Computed values

r2SCAN predicts that Zr4SiC2P (No. 187) has a volume per atom of 16.1 Å3/atom.